Computed values

With LAK on r2SCAN geometries, we obtain for an In atom (bonded to 5 O; to 6 O without the defect; 2.44 Å from the defect) at an O vacancy holding one H (charge +1; as H on metal; the missing O was bonded to 3 In and 1 Ga; nearest metals Ga at 1.9 Å, In at 2.2 Å, In at 2.4 Å, In at 2.6 Å and Zn at 3.3 Å) in low-density a-InGaZnO₄ model with ρ = 5.53 g·cm⁻³ (remark: such values missed their lab check, which had only other elements; a learned potential made the glass; includes a lasting rearrangement of the glass) a quadrupole coupling C_Q of ¹¹⁵In of -224 MHz. Calculations on an In atom (bonded to 5 O; to 6 O without the defect; 2.41 Å from the defect) at interstitial H (charge -1; as a hydroxyl; nearest metals In at 2.3 Å, In at 2.4 Å, In at 2.4 Å, In at 2.8 Å and In at 2.9 Å) in amorphous In-Ga-Zn oxide (In:Ga:Zn = 3:1:2) with HSE06 on r2SCAN geometries (remark: such values missed their lab check, which had only other elements; a learned potential made the glass; it may ionize in a larger cell; metals trap two of the electrons, and in HSE06 such forms are almost never as stable as charge +1) yield a quadrupole coupling C_Q of ¹¹⁵In of 221 MHz. Calculations on an In atom (bonded to 6 O at 2.09 to 2.55 Å) in amorphous ternary oxide containing indium and gallium in a mole ratio of 3 to 1 (defect-free, quenched sample 1) with DFT-r2SCAN (remark: such values missed their lab check, which had only other elements; a learned potential made the glass) yield a quadrupole coupling C_Q of ¹¹⁵In of 329 MHz and a field-gradient asymmetry η of 0.70. With DFT-r2SCAN, we obtain for an In atom (bonded to 5 O at 2.08 to 2.25 Å) in amorphous In-Ga-Zn oxide (In:Ga:Zn = 10:1:1) (defect-free, quenched sample 1) (remark: such values missed their lab check, which had only other elements; a learned potential made the glass) a quadrupole coupling C_Q of ¹¹⁵In of 231 MHz and a field-gradient asymmetry η of 0.67. Calculations on an In atom (bonded to 5 O; 3.32 Å from the defect) at interstitial H (charge -1; as H on metal; nearest metals In at 1.9 Å, In at 2.0 Å, Zn at 3.1 Å, Zn at 3.2 Å and In at 3.3 Å) in amorphous In-Ga-Zn oxide (In:Ga:Zn = 2:1:2) with LAK on r2SCAN geometries (remark: such values missed their lab check, which had only other elements; a learned potential made the glass; the structure isn't a minimum in HSE06; usually not the lowest form at this charge) yield a quadrupole coupling C_Q of ¹¹⁵In of 271 MHz. With HSE06 on r2SCAN geometries, we obtain for an In atom (bonded to 5 O; to 4 O without the defect; 3.37 Å from the defect) at interstitial H (charge -1; as a hydroxyl; nearest metals In at 2.4 Å, Zn at 2.5 Å, In at 2.5 Å, In at 2.8 Å and In at 2.9 Å) in amorphous multicomponent oxide with In, Ga and Zn cations in a mole ratio of 4:1:1 (remark: such values missed their lab check, which had only other elements; a learned potential made the glass; metals trap two of the electrons, and in HSE06 such forms are almost never as stable as charge +1; includes a lasting rearrangement of the glass) a quadrupole coupling C_Q of ¹¹⁵In of 143 MHz. With DFT-r2SCAN, we obtain for an In atom (bonded to 5 O and 1 H; to 6 O without the defect; 2.02 Å from the defect) at an O vacancy holding two H (charge 0; as two H on metals; the missing O was bonded to 4 In; nearest metals In at 1.9 Å, In at 2.4 Å, In at 2.6 Å, In at 3.5 Å and In at 3.6 Å) in amorphous multicomponent oxide with In, Ga and Zn cations in a mole ratio of 2:1:1 (remark: such values missed their lab check, which had only other elements; a learned potential made the glass; includes a lasting rearrangement of the glass) a quadrupole coupling C_Q of ¹¹⁵In of 128 MHz and a field-gradient asymmetry η of 0.34. Calculations on an In atom (neighbours O at 2.04, 2.06 and 2.10 Å; H at 1.75 Å; nearest metal Zn at 2.97 Å; 1.75 Å from the defect) at interstitial H (charge -1; as H on metal; nearest metals In at 1.7 Å, In at 1.9 Å, In at 2.7 Å, In at 2.8 Å and In at 3.4 Å) in amorphous ternary oxide containing indium and zinc in a mole ratio of 1 to 1 with HSE06 on r2SCAN geometries (remark: such values missed their lab check, which had only other elements; a learned potential made the glass; usually not the lowest form at this charge) yield a quadrupole coupling C_Q of ¹¹⁵In of 154 MHz and a field-gradient asymmetry η of 0.36.